isolated Y atom on defective free-standing ML 1T-TiS2 (one V_S, upper S sublayer), as adsorbed, incident from above, supercell with 47 atoms in the sheet by r²SCAN+rVV10 -> φ on the metal-atom side 4.85 eV
reaction Rh(CH3C(O)CHC(CH2)O)(acac)2* → Rh(acac)2* + CH3C(O)CHC(CH2)O* on Rh(100), acac: acetylacetonate by harmonic transition-state theory on rev-vdW-DF2 (remark: this method missed its lab check on barriers; close to its periodic image, so may depend on the cell's size; the barrier may be too low, as DFT didn't follow the whole path) -> log10 k_f(200 °C) in s⁻¹ 2.9, log10 k_f(300 °C) in s⁻¹ 4.7, log10 k_f(400 °C) in s⁻¹ 5.9, log₁₀(k_−1/s⁻¹), reverse step, per site with θ = 1 for each reacting adsorbate, T = 300 °C 2.5
reaction TaH3Cp2(g) + 4 SiH3Cl(g) → TaSi2(s) + 2 CpH(g) + 2 SiH2Cl2(g) + 9/2 H2(g) by RPBE//rev-vdW-DF2 (remark: this method missed its lab check, putting depositions too far uphill) -> ZPE-uncorrected reaction energy (electronic energies only) -0.79 eV, Gibbs reaction energy at 200 °C, all gases at 1 bar each -2.85 eV, Gibbs reaction energy at 300 °C, all gases at 1 bar each -3.26 eV, Gibbs reaction energy at 400 °C, all gases at 1 bar each -3.68 eV
amorphous In-Ga-O with In:Ga = 1:2, O atom (bonded to 1 In and 2 Ga; 3.81 Å from the defect) at interstitial H (charge +1; as a hydroxyl; nearest metals Ga at 2.5 Å, In at 2.6 Å, Ga at 2.6 Å, In at 2.7 Å and In at 2.9 Å) by HSE06 on r²SCAN geometries (remark: such values missed their lab check; a learned potential made the glass) -> ¹⁷O QCC (C_Q) 5.10 MHz
monoclinic hafnium oxide, defect pair of Lu replacing Hf and W replacing Hf, charge 0, spin 1/2, about C1 symmetry, nucleus: W with 7 O at 1.92 to 2.22 Å, part of the defect and with the most spin by DD-PBE0 on HSE06 geometries (remark: transition-metal guests' couplings missed their lab check; much of the isotropic part may be the PAW potential's error; the PAW potential made test molecules' isotropic parts too large; the orbital term is left out, and may be large; the isotropic part lacks core polarization) -> ¹⁸³W isotropic hyperfine coupling constant -195 MHz
hydroxylated β-Ga2O3(010) (5.8 terminal OH/nm², 5.8 bridging OH/nm²), O atom (in CHO2; bonded to C; accepting an H bond from O) of reacted HCOOH (split into CHO2 (on Ga) and H (on O)), adsorbate coverage of 0.73 per nm² by r²SCAN on r²SCAN+rVV10 geometries (remark: other products may be lower) -> Bader effective charge of oxygen in the ground state -1.21 e, O Bader charge (core-hole state, incl. hole charge) -0.69 e, increase in the adsorbate's Bader electron population with the core hole (an overestimate of the charge transfer) 0.22
Ta2N (ditantalum nitride) (P-31m, No. 162), Be replacing N, most favorable crystallographically distinct site, rich conditions limited only by the pure elements or spontaneous vacancies, no other intermetallics or compounds included by DFT (r2SCAN) (remark: not checked against measurements) -> dissolution energy of Be from bulk Be (Ta-rich) 0.79 eV, dissolution energy of Be from bulk Be (N-rich) 3.88 eV
Pt(111)/Pca2_1-Hf0.5Zr0.5O2(111)/Pt(111) junction in short circuit, 6 cation planes thick, ordered alloy, fcc Pt strained to fit the film, abrupt single-domain model, polarization counted from cubic fluorite, with Nb in place of all the outermost cations and 1/2 O added for each outermost cation at its top interface, polarized away from the top interface, planes counted from the interface that the polarization points away from by r²SCAN+rVV10 (remark: not checked against measurements; an electrode reconstructed) -> mean QTAIM charge of the cations in cation plane 1 2.78 e, mean QTAIM charge of the cations in cation plane 2 2.67 e, mean QTAIM charge of the cations in cation plane 3 2.67 e, mean QTAIM charge of the cations in cation plane 4 2.67 e, mean QTAIM charge of the cations in cation plane 5 2.67 e, mean QTAIM charge of the cations in cation plane 6 2.58 e
one Mg atom filling a monovacancy 0.3 Å beneath the Ru(10-11) surface by rev-vdW-DF2 -> vertical offset of Mg above the highest atoms of the clean substrate 0.32 angstrom, off-site displacement of Mg 0.63 angstrom, d_min(Mg–Ru) 2.65 angstrom, Mg Bader charge 1.39 e, Δr_max (host atoms) 0.12 angstrom
monoclinic zirconia, defect pair of Si replacing Zr and Y replacing Zr, charge 0, spin 1/2, about C1 symmetry, nucleus: O with 3 Zr at 2.10 to 2.22 Å and 1 O at 2.18 Å, 2.18 Å from the atom with the most spin by r²SCAN on HSE06 geometries (remark: a lower, rearranged state exists) -> ¹⁷O nuclear quadrupole coupling e²Qq/h -6.03 MHz, spin-up minus spin-down electron count in the atom's Voronoi cell 0.354 electrons
SiH2(NHtBu)2 adsorbed on bare Pd(111), coverage 0.61 per nm², reacted: split into SiC8H20N2 (on Pd) and 2 × H (on Pd), 2 Si-H bonds opened by r²SCAN+rVV10 -> ΔE_c,nl on adsorption (nonlocal dispersion term) -1.02 eV
amorphous In-Zn-O with In:Zn = 1:5, O atom (of a hydroxyl; neighbours Zn at 2.04 Å (which has 4 O), Zn at 2.05 Å (4 O), In at 2.14 Å (5 O); H at 0.979 Å; 0.98 Å from the defect) at interstitial H (charge +1; as a hydroxyl; nearest metals In at 2.5 Å, Zn at 2.5 Å, Zn at 2.6 Å, Zn at 2.8 Å and Zn at 2.8 Å), 1 eV broadening applied, energy calibrant: measured ZnO peak by r²SCAN with a full core hole (remark: such values missed their lab check; a learned potential made the glass; includes a lasting rearrangement of the glass) -> E_onset (O K-edge, σ = 0.25 Mb) 533.62 eV, centre of gravity of the oxygen K-edge X-ray absorption spectrum over 528–548 eV 539.60 eV, O K-edge NEXAFS peak position (1st of 2) 536.0 eV, O K-edge absorption peak energy (2nd of 2 peaks) 538.6 eV
hexagonal boron nitride, defect pair of C replacing N and C replacing N, at the measured lattice, charge -1, spin 1/2, about C2v symmetry, nucleus: N with 3 B at 1.43 to 1.46 Å, 2.53 Å from the atom with the most spin, mean of 2 alike by r²SCAN on HSE06 geometries -> e²Qq/h (¹⁴N) -0.47 MHz, spin-up minus spin-down electron count in the atom's Voronoi cell 0.022 electrons
amorphous InGaZnO4 (cooled at 3 K/ps), In atom (neighbours O at 2.14, 2.18, 2.19, 2.41 and 2.43 Å; H at 1.78 Å; nearest metal Ga at 3.20 Å; 1.78 Å from the defect) at an O vacancy holding one H (charge -1; as H on metal; the missing O was bonded to 1 In, 1 Ga and 1 Zn; nearest metals Zn at 1.7 Å, In at 2.0 Å, Ga at 2.6 Å, Ga at 3.4 Å and Ga at 3.6 Å) by DFT (r2SCAN) (remark: not checked against measurements; a learned potential made the glass; metals trap two of the electrons, and in HSE06 such forms are almost never as stable as charge +1; without the cell's charged background, about 0.2 eV higher per unit of positive charge; with the core hole its sign may differ) -> initial-state ΔBE(In 1s) vs. the In mean in the defect-free film 0.40 eV, defect-induced initial-state shift in the In 1s binding energy of the same atom 0.28 eV
polar Pca2₁ Hf0.5Zr0.5O2 containing Er on 6.25% of cation sites together with compensating O-site vacancies on 1.56% of O sites, epitaxially strained to the (111) plane of the polar phase at +2% biaxial strain, in its own lowest-energy orientation, single Hf15Zr15Er2O63 SQS by DFT (LDA) (remark: not checked against measurements) -> ΔE vs. polar Pca21 film 0.0 meV per formula unit
amorphous oxide with a metal composition of In:Ga:Zn = 3:1:2, O atom (bonded to 3 In and 1 Zn; 3.78 Å from the defect) at an O vacancy (charge 0; the missing O was bonded to 3 In and 1 Ga; nearest metals In at 1.9 Å, In at 2.1 Å, In at 2.3 Å, Ga at 2.9 Å and Zn at 3.3 Å) by DFT (r2SCAN) (remark: not checked against measurements; a learned potential made the glass; with the core hole its sign may differ) -> initial-state ΔBE(O 1s) vs. the O mean in the defect-free film -0.44 eV, defect-induced initial-state shift in the O 1s binding energy of the same atom -0.24 eV
a Ga vacancy with added H near the interface of SiO2 on the polar faces of GaN, 3.3 Å into the GaN from interface 1, the Ga face, (0001), of GaN against SiO2 by hybrid DFT (HSE06) (remark: one site in one model; this method missed its lab check) -> isotropic HFCC (14N) of the atom with the largest spin population, charge state 0 15.8 MHz
abstraction reaction CH3 + Sb(N(CH3)2)3 → Sb(CH3NCH2)(N(CH3)2)2 + CH4 (gas phase) by transition-state theory with Eckart tunneling on PW6B95-D3(BJ)//ωB97X-D3(BJ) -> log10 rate constant (cm3 molecule-1 s-1, 100 °C, high-P limit) -15.5, log10 rate constant (cm3 molecule-1 s-1, 200 °C, high-P limit) -15.1, log10 rate constant (cm3 molecule-1 s-1, 300 °C, high-P limit) -14.7, log10 rate constant (cm3 molecule-1 s-1, 400 °C, high-P limit) -14.4
Ni(dmap) adsorbed on Ni/Si-terminated NiSi(111) precovered with 10.4 O per nm², 1.16 nm² cell, dmap: 1-dimethylamino-2-propoxide by rev-vdW-DF2 (remark: the surface itself rearranges; the layer rearranges into a lower form than its reference; the layer has a lower arrangement that the search missed; the search may have missed a lower arrangement of the layer; may include a further rebuilding of the surface) -> d_min(Ni–Si), adsorbate Ni to surface Si 2.21 angstrom, minimum Ni-Ni bond length between adsorbate and surface 2.45 angstrom, d_min(O–Si), adsorbate O to surface Si 1.71 angstrom, d_min(O–Ni), adsorbate O to surface Ni 2.16 angstrom, d_max(C-C) within the adsorbate 1.54 angstrom, r(C–O) within the adsorbate 1.45 angstrom
F on O's site in amorphous In-Ga-Zn oxide (In:Ga:Zn = 1:1:2), at an O site originally bonded to Ga at 1.80 Å, Ga at 1.88 Å, Zn at 1.96 Å by DFT (r2SCAN) (remark: a learned potential made the glass; not checked against measurements; one site in one model) -> Fermi level, counted upwards from the conduction band minimum, at which the ion takes two electrons and parts into a neutral O vacancy and a distant ion (charge +1) 0.46 eV
Si(110):H, one H on each top Si atom, after substituting I for 7.2 H per nm², removal of one surface atom as SiI2(g), lateral cell area of 1.25 nm² by HSE06//r²SCAN+rVV10 (remark: not checked against measurements; a rebuilt layer, which a real surface needn't reach; an upper bound) -> ΔE_rem (minimum over sites found, any ligands supplied by the surface) 3.49 eV
a-As2Se3, reaction As-Se + HCl → As-Cl + H-Se of one molecule with one As-Se bond, one site selected for a low-lying transition state and product, d(As–Se) = 2.43 Å, ∠As–Se–As = 88°, attacked As with 3 Se neighbors, leaving Se with 2 As by transition-state theory on r²SCAN+rVV10 (remark: not checked against measurements; a learned potential made the glass; the highest of 2 saddles; a higher saddle may lie on the way; no tunnelling or back reaction) -> base-10 logarithm of the ZPE-inclusive rate prefactor in s⁻¹ at 25 °C 13.4, log10(k/s⁻¹) at 400 °C, with the molecule already next to the bond 9.3, log10 of the number of reactions per bond per second at 400 °C when equilibrated with the gas at 1 bar 2.7, base-10 logarithm of the ZPE-inclusive rate prefactor in s⁻¹ at 400 °C 13.0, log10(k/s⁻¹) at 900 °C, with the molecule already next to the bond 10.8, log10 of the number of reactions per bond per second at 900 °C when equilibrated with the gas at 1 bar 4.3
amorphous In-Zn-O with In:Zn = 5:1, In atom (bonded to 6 O; 2.65 Å from the defect) (the higher in coupling of 2 such) at interstitial H (charge -1; as a hydroxyl; nearest metals Zn at 2.4 Å, In at 2.6 Å, In at 2.6 Å, In at 2.7 Å and In at 2.9 Å) by HSE06 on r²SCAN geometries (remark: such values missed their lab check, which had only other elements; a learned potential made the glass; metals trap two of the electrons, and in HSE06 such forms are almost never as stable as charge +1; includes a lasting rearrangement of the glass) -> ¹¹⁵In C_Q 169 MHz
the reaction NH3* + O* → NH2* + OH* on Si-terminated ZrSi2(021) (axes c < a < b) by rev-vdW-DF2 (remark: this method missed its lab check) -> activation energy relative to the separately adsorbed reactants 0.58 eV
SiO2/Si(111) stack, O atom (bonded to 1 H at 0.99 Å and 2 Si at 1.75 to 1.86 Å; bonded to the added H; 0.9 Å into the amorphous SiO2 from the interface) at interstitial H (charge +1; 1.4 Å into the amorphous SiO2 from the interface) in a stack by r²SCAN ΔSCF on HSE06 geometries (remark: atoms' shifts narrowly missed their lab check; one small model of the interface) -> E_B(O 1s, with defect) − E_B(O 1s, same atom without defect) 3.22 eV
zinc-blende ZnSe, Pt replacing Zn by DD-RSH-CAM -> d_NN(Pt–Se) at q = +1 2.46 angstrom, magnitude of the Pt displacement from its lattice site for defect charge +1 0.05 angstrom, d_NN(Pt–Se) at q = 0 2.46 angstrom, magnitude of the Pt displacement from its lattice site for defect charge 0 0.31 angstrom, d_NN(Pt–Se) at q = -1 2.48 angstrom, magnitude of the Pt displacement from its lattice site for defect charge -1 0.17 angstrom
dissociation of adsorbed Si3H8 into adsorbed SiH3SiH2SiH2 and adsorbed H on Ni-terminated δ-Ni2Si(100), axes ordered b < a < c, at a PF3 precoverage of 2.9 nm⁻², simulation cell of 1.05 nm² in the surface plane by harmonic transition-state theory on RPBE//rev-vdW-DF2 (remark: the layer rearranges into a higher form than its reference, and a lower one may exist; an adsorbate has partly split; it may split as it lands) -> log10 k_f(200 °C) in s⁻¹ 12.7, log10 k_f(300 °C) in s⁻¹ 12.8, log10 k_f(400 °C) in s⁻¹ 12.9
polar Pca2₁ HfO2 containing Sr on 6.25% of cation sites together with compensating O-site vacancies on 3.12% of O sites, (001)-oriented film at 0% epitaxial strain, biaxial, one Hf30Sr2O62 special quasirandom structure, uniform switching through the Pbcm phase, oxygen ions passing through the cation planes by r²SCAN+rVV10 (remark: not checked against measurements) -> switching barrier E_b 145.5 meV per formula unit, energy of the polarization-reversed state with respect to the starting state, for a fixed dopant arrangement 0.0 meV per formula unit, c-axis spontaneous polarization, half the polarization change on switching 63.2 μC cm⁻²
amorphous oxide with a metal composition of In:Ga:Zn = 3:1:1, O atom (bonded to 2 In and 1 Ga; 3.86 Å from the defect) at interstitial H (charge +1; as a hydroxyl; nearest metals In at 2.4 Å, Zn at 2.6 Å, In at 2.6 Å, In at 2.9 Å and Ga at 3.0 Å) by DFT (r2SCAN) (remark: not checked against measurements; a learned potential made the glass; without the cell's charged background, about 0.2 eV higher per unit of positive charge; with the core hole its sign may differ) -> initial-state ΔBE(O 1s) vs. the O mean in the defect-free film 0.11 eV, defect-induced initial-state shift in the O 1s binding energy of the same atom 0.08 eV
amorphous In-Ga-Zn oxide (In:Ga:Zn = 1:4:1), Ga atom (bonded to 4 O; 3.89 Å from the defect) at interstitial H (charge -1; as a hydroxyl; nearest metals Zn at 2.4 Å, Ga at 2.4 Å, Ga at 2.4 Å, Ga at 2.5 Å and Ga at 2.7 Å) by LAK on r²SCAN geometries (remark: such values missed their lab check; a learned potential made the glass; metals trap two of the electrons, and in HSE06 such forms are almost never as stable as charge +1; includes a lasting rearrangement of the glass) -> C_Q(⁷¹Ga) -20.9 MHz
4H-SiC(0001) surface with each topmost Si atom terminated by one OH group, band of the Si-O stretch of OH bonded to Si (the lower in wavenumber of 2 such; 8 modes per cell) at the reacting site before the step O-H* + MoO2Cl2 → O-MoO2Cl* + HCl, lateral cell size 1.0 nm² by r²SCAN+rVV10 (remark: an idealized termination) -> harmonic vibrational frequency (intensity-weighted average) 854 cm^-1, ν̃_harm with H replaced by ²H 853 cm^-1
the reaction Al(C2H5)F* → Al(C2H5)* + F* on Al-terminated D023-ZrAl3(110) by rev-vdW-DF2 (remark: this method puts whole depositions too far uphill) -> reaction energy at infinite separation of the adsorbed species 0.15 eV